Simulation summary

Crystal; Space group; System; Method; Enthalpy of formation [eV atom⁻¹]
monoclinic ordered W0.5Mo0.5S1.5Te0.5; Pm; 2D slab, thickness 1 layer; PET-OMat-S+D3(BJ) (machine-learned potential); -0.66